First-principles data

α-cristobalite SiO2(101) with 4.9 single silanols per nm², surface O atom (bonded to H and Si, and to Ga of the adsorbate; donating an H bond to O; 0.1 Å below the adsorbate-free surface's top heavy atom) beside intact adsorbed GaI3, coverage 0.61 per nm²
functional: r2SCAN ΔSCF on r2SCAN+rVV10 geometries
remark: its lab check passed, but had no case like this
O 1s binding energy (referenced to the vacuum level of the adsorbate-free surface, calibrated to one measured line): 539.28 eV
O 1s core-level shift with respect to the substrate line: 1.30 eV
O 1s core-level shift excluding final-state screening, relative to the same line of the substrate: 1.51 eV
ΔBE_final(O 1s) vs. substrate peak: -0.21 eV

HfO2 (amorphous, 6.7 surface OH per nm²), surface O atom (bonded to H and 3 Hf; 2.5 Å below the adsorbate-free surface's top heavy atom) beside intact adsorbed SiMe2Cl2, adsorbed at a surface density of 0.84 × 10¹⁴ per cm²
functional: HSE06 ΔSCF on r2SCAN+rVV10 geometries
remark: its lab check passed, but had no case like this; one small patch, and a learned potential made the glass; at best metastable, as a reacted form is lower; a bond of the surface opens
O 1s binding energy (referenced to the vacuum level of the adsorbate-free surface, calibrated to one measured line): 537.00 eV
O 1s core-level shift with respect to the substrate line: 2.65 eV

Al2O3 (amorphous, 7.2 surface OH per nm²), surface O atom (bonded to H and 2 Al, and to Hf of the adsorbate; donating an H bond to O; 1.3 Å below the adsorbate-free surface's top heavy atom) beside intact adsorbed Hf(OtBu)4, adsorbed at a surface density of 0.45 × 10¹⁴ per cm²
functional: HSE06 ΔSCF on r2SCAN+rVV10 geometries
remark: its lab check passed, but had no case like this; one small patch, and a learned potential made the glass; the surface is metastable, as it has a lower form; partly dissociated, with a bond stretched by over 18%; a bond of the surface opens
O 1s binding energy (referenced to the vacuum level of the adsorbate-free surface, calibrated to one measured line): 537.22 eV
O 1s core-level shift with respect to the substrate line: 1.23 eV